DFT results

## AgNiF6 (space group P-1)
GGA-PBE results
enthalpy of formation: -1.32 eV per atom